Formula  Case  Functional  N(E) within ~0.2 eV of EF [states/eV per atom]
C54-TiSi2(010) surface  d_slab = 10.2 Å  PBE  0.532
Ba2PdO3  (100) film, about 10 Å thick, with Pb for the outermost Ba  r²SCAN  0.178